Computed values

| Compound | Space group | System | observed | Theory | Remark | Ionization potential [eV] |
|---|---|---|---|---|---|---|
| orthorhombic In3P2Sb | Imm2 | (100) surface, film thickness 8.6 Å | - | r2SCAN+D3(BJ) | - | 5.2 |
| tetragonal ordered PbS0.8Se0.2 | I4/mmm | (100) surface, film thickness 8.3 Å | - | RPBE | - | 4.3 |
| Cd2Hg2SeTe3 | R3m | (11-20) surface, 4.6 Å film | - | PBE+D3(BJ) | - | 5.3 |
| orthorhombic F3ISn2 | Cmcm | (110) surface, film thickness 8.1 Å | - | DFT-PBEsol | - | 5.5 |
| NaMoO2 | R-3m | (11-20) surface, 5.6 Å film | - | DFT (LDA) | - | 2.5 |
| tetragonal InN5Sc3Y | I4mm | (110) surface, film thickness 9.2 Å | - | DFT (LDA) | - | 3.8 |
| rhombohedral BGaSb2 | R3m | (11-20) surface, film thickness 8.0 Å | - | DFT (LDA) | - | 4.9 |
| zinc-blende GaSb | - | (110) surface, film thickness 8.8 Å | ionisation energy = 4.79 eV (single crystal, (110) face, 1x1 surface) | DFT-PBE | - | 4.6 |
| beta-cristobalite O2Si | I-42d | (110) surface, film thickness 7.1 Å | O2Si (amorphous): ionisation energy = 9.4 eV | r2SCAN+D4 | - | 8.3 |
| r-BN | R3m | two-dimensional (2D) nanosheet, 4-layer | - | rVV10 | doubtful | 5.5 |
| tetragonal ordered Sc0.5Al0.5N | I4_1/amd | (001) surface, film thickness 8.4 Å | - | LAK | - | 4.0 |
| trigonal AlAsGaSb | P3m1 | (11-20) surface, film thickness 8.5 Å | - | DFT (LDA) | - | 5.3 |